Simulation summary

Formula	Space group	Case	Functional	Remark	Result
β-Ga₂O₃	C2/m	Sn–H complex (Sn_Ga–Hᵢ)	HSE06 hybrid DFT	shallow levels aren't counted	maximum stable defect charge q 2 e; q_min (most negative stable charge) 0 e
CsCl-type TiRh (1 0 0)	-	terminated by half a plane of Ti over Rh	r2SCAN meta-GGA	-	azimuthally averaged tensile surface stress 1.3 N/m
barium indium phosphide Ba₃In₂P₄	C2/c	Ba monovacancy (VBa), site 4e at 0 0.1 0.25, in the growth that favours it most	r2SCAN+rVV10 with HSE06 band edges	-	midgap formation energy 1.11 eV
strontium hafnium oxide Sr₄HfO₆	R3̄c	(112̄0) slab, terminated by 2 Sr over 2 O	r2SCAN meta-GGA	-	surface formation energy 0.9 J m⁻²
samarium copper silicide SmCuSi	P6₃/mmc	(101̄0) slab, terminated by CuSi over CuSi	r2SCAN meta-GGA	-	work function φ 4.6 eV
clinopyroxene NaInGe₂O₆ (1 1 1̄)	-	terminated by NaO over Ge, from the bulk band edges	HSE06 hybrid DFT	-	VBM depth below vacuum 8.1 eV
Si2N2O	Cmc21	Al on Si's site next to interstitial H	r2SCAN meta-GGA	-	metastable acceptor ionization energy (0/-) 4.78 eV; metastable transition level ε(-/2-) measured from the VBM 3.30 eV
SnGeS₃	P2₁/c	S interstitial (Sᵢ)	r2SCAN+rVV10 with HSE06 band edges	-	transition level ε(2+/0) measured from the VBM 0.32 eV; transition level ε(2+/0) measured down from the CBM 1.84 eV; transition level ε(0/2-) measured from the VBM 0.85 eV; transition level ε(0/2-) measured down from the CBM 1.32 eV
cobalt germanide Co₅Ge₃	Cmmm	(2 2 1) slab, terminated by CoGe over Co₃Ge	r2SCAN meta-GGA	-	azimuthally averaged tensile surface stress 2.9 N/m
vanadium germanide V₅Ge₃	P6₃/mcm	neutral Ge monovacancy (v_Ge), Ge-rich	r2SCAN meta-GGA	-	E_f (unrelaxed) 3.62 eV; change in net magnetisation -0.2 Bohr magnetons
β-K₂CO₃	C2/c	O interstitial (Oᵢ)	r2SCAN with HSE06 band edges	-	acceptor ionization energy (0/-) 2.28 eV; transition level ε(0/-) measured down from the CBM 3.52 eV; transition level ε(-/2-) measured from the VBM 3.35 eV; transition level ε(-/2-) measured down from the CBM 2.45 eV
cubic ZrO₂ (2 1 1)	-	terminated by half a plane of ZrO₂ over ZrO₂, from the bulk band edges	HSE06 hybrid DFT	-	VBM depth below vacuum 7.3 eV